First-principles data

Q: What does r²SCAN give for PoSe₃ (space group Im3̄m) (remark: doubtful)?
A: The ΔH_mix from the Pm3̄m end members Po and Se is 3.445 meV/atom.